{"compound": "gaseous MoF5(NH2)", "system": "name: amidopentafluoromolybdenum", "method": "binary-encounter-Bethe (BEB) theory on Hartree-Fock orbitals with an ωB97M-V threshold", "remark": "not checked against measurements; Hartree-Fock's electronic state may differ from DFT's", "electron-impact ionization rate coefficient (Maxwellian electrons, kT = 2 eV) [m³/s]": 3.6e-17, "electron-impact ionization rate coefficient (Maxwellian electrons, kT = 3 eV) [m³/s]": 4.4e-16, "electron-impact ionization rate coefficient (Maxwellian electrons, kT = 5 eV) [m³/s]": 4.6e-15, "electron-impact ionization rate coefficient (Maxwellian electrons, kT = 10 eV) [m³/s]": 3.8e-14}
{"compound": "ZrF4 (bulk)", "space_group": "C2/c", "system": "etch reaction ZrF4(s) + 3 Hacac(g) → ZrF(acac)3(g) + 3 HF(g)", "method": "RPBE//r2SCAN+rVV10", "remark": "only r2SCAN+rVV10 has a lab check's verdict", "overall reaction energy per atom removed [eV]": 1.44}
{"compound": "cubic calcium difluoride", "system": "sodium substituting for calcium (Na_Ca), minimum-energy configuration at every charge state", "method": "HSE06 hybrid DFT", "remark": "not checked against measurements", "relaxation volume (charge -1, Fermi level at the valence band top) [Å³]": 4.6, "relaxation volume (charge -1, Fermi level at the conduction band bottom) [Å³]": -7.5, "slope of the formation energy with tensile biaxial strain in the (001) plane (charge -1, Fermi level at the valence band top) [meV/%]": -36, "slope of the formation energy with tensile strain under uniaxial stress along [110] (charge -1, Fermi level at the valence band top) [meV/%]": -9}
{"compound": "amorphous HfO2 with a surface OH density of 6.7 nm⁻²", "system": "Cl atom (bonded to Hf of the surface; accepting an H bond from O) of reacted SOCl2 (split into ClO2S (with O from the slab, on Hf) and Cl (on Hf)), surface coverage 0.84 nm⁻²", "method": "r2SCAN ΔSCF on r2SCAN+rVV10 geometries", "remark": "not checked against measurements; one small patch, and a learned potential made the glass; other products may be lower", "core-level Cl 2p3/2 binding-energy shift (relative to Cl bonded to S in gaseous SOCl2) [eV]": -4.47, "initial-state part of the Cl 2p3/2 shift (relative to Cl bonded to S in gaseous SOCl2) [eV]": -3.20, "final-state (screening) part of the Cl 2p3/2 shift (relative to Cl bonded to S in gaseous SOCl2) [eV]": -1.27}
{"compound": "Si-terminated C54-TiSi2(111) with one outermost-layer Si atom replaced by F", "system": "off-site relaxation of F, indices for a cell with a < b < c", "method": "BEEF-vdW on rescaled rev-vdW-DF2 geometries", "remark": "the same calculation in rev-vdW-DF2 missed its lab check on pure metals; the clean surface is partly reconstructed", "substitution energy (F taken from gaseous HF minus ½ H2, Si returned to solid Si) [eV]": -0.91, "segregation energy (from the like site 4.4 Å deep, negative if this site is favored) [eV]": -3.00}
{"compound": "adlayer of TiCp on N/Ti-terminated TiN(100)", "system": "surface cell area 1.34 nm²", "method": "optB88-vdW//rev-vdW-DF2", "remark": "not checked against measurements; at best metastable in rev-vdW-DF2", "mean formation energy per adsorbate (3.0 per nm², against Ti(s), CH4(g) and H2(g)) [eV]": 4.29, "mean formation energy per adsorbate (4.5 per nm², against Ti(s), CH4(g) and H2(g)) [eV]": 4.55}
{"compound": "neutral Zr atom interacting with a second neutral Zr atom in vacuum", "system": "lowest state found, φ defined by V(r) = (Z_1Z_2e²/4πε_0r)φ(r)", "method": "scalar-relativistic r2SCAN", "remark": "not checked against measurements; r2SCAN's free Zr atom has a configuration that isn't the lowest in CCSD(T)", "screening function (1 Å apart)": 0.00853, "screening function (1.1 Å apart)": 0.00591, "screening function (1.2 Å apart)": 0.00409, "screening function (1.3 Å apart)": 0.00277, "screening function (1.4 Å apart)": 0.00180, "screening function (1.5 Å apart)": 0.00112}
{"compound": "gas-phase dissociation Ir(MeCp)(C4H6) → Ir(C4H6) + MeCp", "system": "ligand: butadiene", "method": "r2SCAN-D4//ωB97X-D3(BJ)", "remark": "not checked against measurements", "bond dissociation energy at 0 K [eV]": 5.19}
{"compound": "an isolated pair of neutral V and Mn atoms", "system": "lowest electronic state found, head-on collision, by centre-of-mass energy", "method": "scalar-relativistic r2SCAN", "remark": "not checked against measurements", "distance of closest approach (at 300 eV) [Å]": 0.686, "distance of closest approach (at 1000 eV) [Å]": 0.507, "distance of closest approach (at 3000 eV) [Å]": 0.3414}
{"compound": "amorphous Si3N4 with 4.3 NH2 and 4.3 NH per nm²", "system": "bis(ethylcyclopentadienyl)ruthenium adsorbed, 1.16 nm² cell, gas at 10 Pa", "method": "transition-state theory on rev-vdW-DF2//r2SCAN+rVV10", "remark": "not checked against measurements; crowded by its periodic images; one patch of a glass that a learned potential made; the slab has a lower form", "log10 of the equilibrium fractional coverage by the intact molecule, ignoring reactions (250 °C)": -6.8}
{"compound": "gaseous SiOI2", "system": "name: diiodooxosilicon", "method": "ωB97M-V//ωB97X-D3(BJ)", "change in the cation's energy on relaxing from the neutral's geometry [eV]": -0.41, "change in the anion's energy on relaxing from the neutral's geometry [eV]": -1.29}
{"compound": "YRe4Si2", "space_group": "P42/mnm", "system": "r2SCAN structure", "method": "LAK + Boltzmann transport with a constant mean free path", "remark": "the same calculation in r2SCAN missed its lab check; so anisotropic that a polycrystal's value can lie far from the mean", "apparent carrier density from the size of the mean Hall coefficient at 295 K [×10²² cm⁻³]": 7.88, "Hall mobility at 295 K per nm of mean free path [cm²/(V s)]": 0.468}
{"compound": "indium gallium zinc oxide", "space_group": "P2/m, #10", "system": "tungsten substituting for indium (W_In), cations ordered, In site, first shell of 6 O with mean distance 2.19 Å, m_tot = 0 μB at q = +3 and 1 μB at q = +2", "method": "r2SCAN + one-dimensional multiphonon theory with HSE06 coupling", "remark": "other routes probably dominate; the repulsion is overstated; such values missed their lab check badly, and real capture can be far faster", "direct multiphonon capture cross-section at 300 K (hole capture at charge +2) [cm²]": 3.1e-22}
{"compound": "O interstitial in an amorphous In-Zn mixed oxide (In:Zn = 5:1 by moles of metal)", "system": "site whose relaxed q = 0 state is a peroxy group, bonds in Å: first O to Zn 1.95 and In 2.36, second O to Zn 2.12 and In 2.15", "method": "HSE06 (relaxed in HSE06)", "remark": "a learned potential made the glass; not checked against measurements, and a related check on crystals missed; one site in one model", "effective correlation energy U [eV]": -0.97}
{"compound": "gaseous SnMe3(OSiH3)", "system": "name: trimethyl(siloxo)tin", "method": "B2GP-PLYP-D3(BJ)//ωB97X-D3(BJ)", "remark": "not checked against measurements; the ion is at best metastable", "anion vertical detachment energy [eV]": 1.65}
{"compound": "amorphous indium gallium oxide with an atomic In:Ga ratio of 1:5", "system": "Ga atom (bonded to 4 O; 3.77 Å from the defect) at an O vacancy (charge +2; the missing O was bonded to 3 Ga; nearest metals Ga at 2.0 Å, Ga at 2.1 Å, Ga at 2.5 Å, In at 3.0 Å and Ga at 3.3 Å)", "method": "r2SCAN meta-GGA", "remark": "such values missed their lab check; a learned potential made the glass", "quadrupole coupling C_Q of ⁷¹Ga [MHz]": -21.5, "field-gradient asymmetry η": 0.59}
{"compound": "a-InGaZnO (In:Ga:Zn = 4:2:3)", "system": "Ga atom (bonded to 5 O; 4.00 Å from the defect) at interstitial H (charge -1; as a hydroxyl; nearest metals Zn at 2.3 Å, Ga at 2.3 Å, Zn at 2.6 Å, Zn at 2.7 Å and In at 2.7 Å)", "method": "HSE06 on r2SCAN geometries", "remark": "such values missed their lab check; a learned potential made the glass; metals trap two of the electrons, and in HSE06 such forms are almost never as stable as charge +1", "quadrupole coupling C_Q of ⁷¹Ga [MHz]": 15.9}
{"compound": "gas-phase dissociative electron attachment e⁻ + MeCp → C5H4 (SMILES [C]1C=CC=C1) + CH3⁻", "system": "parent molecule: methylcyclopentadienyl radical", "method": "B2GP-PLYP-D3(BJ)//ωB97X-D3(BJ)", "remark": "not checked against measurements", "thermochemical threshold energy at 0 K [eV]": 4.50}
{"compound": "wurtzite-type AlN with strontium substituted on 4.17% and zirconium on 4.17% of the cation sites", "system": "zero pressure, one Al44Sr2Zr2N48 SQS, single-domain state", "method": "r2SCAN+rVV10", "remark": "not checked against measurements", "piezoelectric constant e33 [C/m²]": 1.69, "piezoelectric constant e31 [C/m²]": -0.59, "piezoelectric constant e15 [C/m²]": -0.36, "piezoelectric constant e31,f of a clamped film [C/m²]": -1.17}
{"compound": "clean α-Al2O3(0001)", "system": "surface O atom (bonded to 5 Al; 2.2 Å below the adsorbate-free surface's top heavy atom; one of 2 alike) beside reacted InMe3 (split into CH3In (on O) and 2 × CH3 (on Al)), surface coverage 0.73 nm⁻²", "method": "r2SCAN ΔSCF on r2SCAN+rVV10 geometries", "remark": "its lab check passed, but had no case like this; other products may be lower", "core-level O 1s binding energy (from the vacuum level of the adsorbate-free surface, calibrated to one measured line) [eV]": 535.71, "core-level O 1s binding-energy shift (relative to the substrate's own line) [eV]": 0.37, "initial-state part of the O 1s shift (relative to the substrate's own line) [eV]": 0.43, "final-state (screening) part of the O 1s shift (relative to the substrate's own line) [eV]": -0.06}
{"compound": "hcp Ru(0001) / 4 atomic planes of hcp Ti(0001) / fcc Rh(111) junction", "system": "written from the bottom layer up, lattice-matched with 16:13:16 surface cells, strains up to 1.2%, close-packed rows misoriented by 14° at the lower interface and 14° at the upper", "method": "RPBE", "remark": "the same calculation in r2SCAN missed its lab check; an idealized interface", "work of adhesion (between the lower Ru and the Ti) [J/m²]": 4.33, "work of adhesion (between the Ti and the upper Rh) [J/m²]": 4.69}
{"compound": "cubic diindium trioxide", "system": "hydrogen–oxygen complex (H_i–O_i), charge 0, spin 1/2, about C1 symmetry, nucleus: H with 1 O at 0.98 Å, part of the defect, 3.44 Å from the atom with the most spin", "method": "r2SCAN on HSE06 geometries", "remark": "this charge is never the stable one", "isotropic ¹H hyperfine coupling a [MHz]": 0.75, "axial ¹H hyperfine coupling b (A∥ = a + 2b) [MHz]": 1.67, "net spin on the atom (in its Voronoi cell) [electrons]": 0.001}
{"compound": "reaction CF3C(O)2CHC(CF3)O* → hfac* + O* on Rh(211)", "system": "hfac: hexafluoroacetylacetonate", "method": "optB88-vdW//rev-vdW-DF2", "remark": "the same calculation in rev-vdW-DF2 missed its lab check", "activation barrier from the adsorbed reactant [eV]": 0.33}
{"compound": "the aqueous cleavage of the Si-O bond of Si(OH)2-O in the ring Si(OH)2O(SiH2O)2 (a cluster model of strained SiO2) by F⁻", "system": "3 further explicit waters, etchant at 1 mol/L, associative path", "method": "ωB97M-V/SMD//B3LYP-D4", "remark": "this method missed its lab check", "Gibbs energy barrier at 25 °C (largest rise from the reactants or any minimum reached first) [kJ/mol]": 43.7, "log10 of the Eyring rate per bond in s⁻¹ (25 °C, 1 mol/L of etchant)": 5.1, "log10 of the second-order Eyring rate constant per bond in L mol⁻¹ s⁻¹ (25 °C, dilute limit)": 5.1}
{"compound": "gaseous MgH(NEtMe)", "system": "name: (ethylmethylamido)hydridomagnesium", "method": "ωB97X-D3(BJ)", "zero-point energy [eV]": 3.130}
{"compound": "TiCp adsorbed on Al-terminated Al3Ti(110)", "method": "optB88-vdW//rev-vdW-DF2", "remark": "the same calculation in rev-vdW-DF2 missed its lab check", "formation energy (against Ti(s), CH4(g) and H2(g)) [eV]": 3.93}
{"compound": "wurtzite CoO(0001) with 5.7 bridging OH per nm² (a model of cobalt's native oxide)", "system": "reaction Ru(tmm)(CO)3 → C7H5O3Ru* + H* (by C-H scission, and then H2O leaves to the gas; Ru(tmm)(CO)3 = tricarbonyl(trimethylenemethane)ruthenium) at a full inhibitor layer of acetic acid (bound by AcOH + OH* → C2H3O2* + H2O; 5.7 per nm²), less one molecule per cell,, 1.40 nm² cell, gas at 10 Pa", "method": "transition-state theory on r2SCAN+rVV10", "remark": "not checked against measurements; from a constrained structure, not a true saddle; the highest top is that of the by-product's leaving; the true top may be higher; with estimated vibrations", "log10 of the net rate per site in s⁻¹, ignoring competing reactions (150 °C)": -16.2, "log10 of the net rate per site in s⁻¹, ignoring competing reactions (250 °C)": -13.2, "log10 of the net rate per site in s⁻¹, ignoring competing reactions (350 °C)": -11.2}
{"compound": "gaseous SbH(iPr)", "system": "name: hydrido(isopropyl)antimony", "method": "ωB97M-V//ωB97X-D3(BJ)", "remark": "not checked against measurements", "adiabatic electron affinity [eV]": 1.18}
{"compound": "gas-phase reaction RuBr → Ru + Br", "method": "r2SCAN-D4//PBE0-D3(BJ)", "remark": "not checked against measurements; spin-orbit coupling is treated only roughly", "bond dissociation enthalpy at 298 K [kJ/mol]": 307.2}
{"compound": "formation of [B(C6H5O2)(OH)2] and H2O from [B(OH)3] and C6H6O2 in aqueous solution", "system": "ligand, in any protonation state: catecholate", "method": "LC-ωPBE-D3(BJ)/SMD//B3LYP-D4 with no outer waters", "remark": "not checked against measurements, and ωB97M-V/SMD's mean absolute error on binding constants is 8.1 log units", "log10 of the equilibrium constant at 25 °C": -4.4}
{"compound": "wurtzite AlN with In on 16.7% of the cation sites", "system": "(0001) film at 0% biaxial strain, one quasi-random Al40In8N48 cell, uniform polarization reversal through the layered hexagonal structure", "method": "r2SCAN+rVV10", "volume per cation site (at the transition state) [Å³]": 20.29, "c/a ratio (at the transition state)": 1.468, "computed band gap (at the transition state) [eV]": 2.9}
{"compound": "the reaction HCOOH* → HCO* + OH* on Mo(110) precovered with 1.7 PhEt per nm²", "system": "1.75 nm² cell, PhEt: ethylbenzene", "method": "optB88-vdW//rev-vdW-DF2", "remark": "not checked against measurements; the search may have missed a lower arrangement of the layer", "reaction energy (each species adsorbed separately) [eV]": -1.31}